First-principles data

Formula; Symmetry; Theory; Result
C10H10Cu2O12; P21/c; HSE06 hybrid DFT; computed min. direct gap 3.74 eV
Rb5Li6B11O22; C2; r2SCAN meta-GGA; stiffness matrix element C46 8.8 GPa